First-principles data

hydroxylated α-Al2O3(0001), with 15.3 bridging OH per nm², reaction O-H* + SiH3Cl → O-SiH3* + HCl (first ligand exchange), 1.37 nm² cell; transition-state theory on rev-vdW-DF2//r2SCAN+rVV10 (remark: r2SCAN+rVV10 missed its lab check on barriers); log10 of the rate of crossing the barrier in s⁻¹ (from the gas at 1 Torr, per free site, 100 °C): -3.1; log10 of the rate of crossing the barrier in s⁻¹ (from the gas at 1 Torr, per free site, 200 °C): -2.2; log10 of the rate of crossing the barrier in s⁻¹ (from the gas at 1 Torr, per free site, 300 °C): -1.5; log10 of the rate of crossing the barrier in s⁻¹ (from the gas at 1 Torr, per free site, 400 °C): -1.1; log10 of the rate constant of crossing the barrier in s⁻¹ (from the adsorbed state, 100 °C): 2.9; log10 of the rate constant of crossing the barrier in s⁻¹ (from the adsorbed state, 200 °C): 4.8
dimerized Si0.5Ge0.5(100) with OH at the Si end and H at the Ge end of each dimer, on alternating sides of the row, etch step (*GeH)(*Si)2Si(OH) + HCl(g) → (*GeH)(*Si)2SiCl + H2O(g) (HCl replacing OH), silicon atom with starting bonds of 1.66 Å to oxygen, 2.35 and 2.36 Å to silicon and 2.47 Å to germanium, losing the 1.66 Å bond, 1.22 nm² simulation cell; transition-state theory on rev-vdW-DF2//r2SCAN+rVV10 (remark: r2SCAN+rVV10 missed its lab check on barriers; one random arrangement of the alloy); log10 of the rate of crossing the barrier in s⁻¹ (from the gas at 1 Torr, per free site, 25 °C): -3.9; log10 of the rate of crossing the barrier in s⁻¹ (from the gas at 1 Torr, per free site, 250 °C): -1.2; log10 of the rate of crossing the barrier in s⁻¹ (from the gas at 1 Torr, per free site, 600 °C): 0.3; log10 of the rate constant of crossing the barrier in s⁻¹ (from the adsorbed state, 25 °C): -1.0; log10 of the rate constant of crossing the barrier in s⁻¹ (from the adsorbed state, 250 °C): 4.6; log10 of the rate constant of crossing the barrier in s⁻¹ (from the adsorbed state, 600 °C): 7.6
clean In0.5Ga0.5As(110) surface, etch step *GaF + HF(g) → *GaF-F + H (on 1 As) (HF splitting its H-F bond; once the site has reacted with 1 HF), periodic slab with a lateral area of 1.46 nm²; transition-state theory on HSE06-D3(BJ)//r2SCAN+rVV10 (remark: not checked against measurements; a higher saddle may lie on the way; the alloy is an ordered stand-in); log10 of the rate of crossing the barrier in s⁻¹ (from the gas at 1 Torr, per free site, 250 °C): 1.7; log10 of the rate of crossing the barrier in s⁻¹ (from the gas at 1 Torr, per free site, 600 °C): 2.2; log10 of the rate constant of crossing the barrier in s⁻¹ (from the adsorbed state, 25 °C): -4.8; log10 of the rate constant of crossing the barrier in s⁻¹ (from the adsorbed state, 250 °C): 3.1; log10 of the rate constant of crossing the barrier in s⁻¹ (from the adsorbed state, 600 °C): 7.3
fluorine-passivated Ge(100)-2×1 surface with one fluorine atom on each dimer atom, etch step (*Ge)2(*GeF)GeF + H2O(g) → (*Ge)2(*GeF)Ge(OH) + HF(g) (H2O replacing F), periodic slab with a lateral area of 1.28 nm²; transition-state theory on r2SCAN+rVV10 (remark: this method missed its lab check on barriers; the products lie above the transition state); log10 of the rate of crossing the barrier in s⁻¹ (from the gas at 1 Torr, per free site, 250 °C): 2.2; log10 of the rate of crossing the barrier in s⁻¹ (from the gas at 1 Torr, per free site, 600 °C): 2.1; log10 of the rate constant of crossing the barrier in s⁻¹ (from the adsorbed state, 25 °C): 0.9; log10 of the rate constant of crossing the barrier in s⁻¹ (from the adsorbed state, 250 °C): 5.6; log10 of the rate constant of crossing the barrier in s⁻¹ (from the adsorbed state, 600 °C): 8.0
hydrogen-terminated silicon (111) with one Si-H bond per top-layer atom, etch step (*Si)3SiI + HI(g) → (*Si)2SiI2 + *SiH (HI breaking the Si-Si back bond), periodic slab with a lateral area of 1.15 nm²; transition-state theory on r2SCAN+rVV10 (remark: this method missed its lab check on barriers); log10 of the rate of crossing the barrier in s⁻¹ (from the gas at 1 Torr, per free site, 25 °C): -30.2; log10 of the rate of crossing the barrier in s⁻¹ (from the gas at 1 Torr, per free site, 250 °C): -16.0; log10 of the rate of crossing the barrier in s⁻¹ (from the gas at 1 Torr, per free site, 600 °C): -8.4; log10 of the rate constant of crossing the barrier in s⁻¹ (from the adsorbed state, 25 °C): -23.4; log10 of the rate constant of crossing the barrier in s⁻¹ (from the adsorbed state, 250 °C): -8.0
unpassivated β-Ga2O3(010), reaction H2 → H* + H* (dissociative adsorption), 1.37 nm² slab cell; transition-state theory on rev-vdW-DF2//r2SCAN+rVV10 (remark: r2SCAN+rVV10 missed its lab check on barriers); log10 of the rate of crossing the barrier in s⁻¹ (from the gas at 1 Torr, per free site, 100 °C): 4.1; log10 of the rate of crossing the barrier in s⁻¹ (from the gas at 1 Torr, per free site, 200 °C): 4.0; log10 of the rate of crossing the barrier in s⁻¹ (from the gas at 1 Torr, per free site, 300 °C): 3.8; log10 of the rate of crossing the barrier in s⁻¹ (from the gas at 1 Torr, per free site, 400 °C): 3.8
OH-functionalized amorphous HfO2 (6.7 groups/nm²), reaction O-ZrCl3* + H2O → O-ZrCl2(OH)* + HCl (co-reactant's ligand exchange; following O-H* + ZrCl4 → O-ZrCl3* + HCl; the grafted Zr is bonded to one O and one OH of the surface), periodic cell with a 1.19 nm² cross section; transition-state theory on HSE06-D3(BJ)//r2SCAN+rVV10 (remark: r2SCAN+rVV10 missed its lab check on barriers; a higher saddle may lie on the way; one patch of a glass that a learned potential made; the barrier may be largely the molecule's release from another site; the products lie above the transition state; the saddle may be that of another motion); log10 of the rate of crossing the barrier in s⁻¹ (from the gas at 1 Torr, per free site, 200 °C): 3.0; log10 of the rate of crossing the barrier in s⁻¹ (from the gas at 1 Torr, per free site, 300 °C): 3.3; log10 of the rate of crossing the barrier in s⁻¹ (from the gas at 1 Torr, per free site, 400 °C): 3.5; log10 of the rate constant of crossing the barrier in s⁻¹ (from the adsorbed state, 100 °C): 1.8; log10 of the rate constant of crossing the barrier in s⁻¹ (from the adsorbed state, 200 °C): 4.7; log10 of the rate constant of crossing the barrier in s⁻¹ (from the adsorbed state, 300 °C): 6.6
H-covered (111) surface of diamond, reaction NH2(g) + H* → NH3(g) (abstraction by a radical) at a surface C atom, 0.88 nm² slab cell; transition-state theory on rev-vdW-DF2//r2SCAN+rVV10 (remark: r2SCAN+rVV10 missed its lab check on barriers); log10 of the rate of crossing the barrier in s⁻¹ (from the gas at 1 Torr, per free site, 700 °C): 4.9; log10 of the rate of crossing the barrier in s⁻¹ (from the gas at 1 Torr, per free site, 900 °C): 4.8; log10 of the rate of crossing the barrier in s⁻¹ (from the gas at 1 Torr, per free site, 1100 °C): 4.7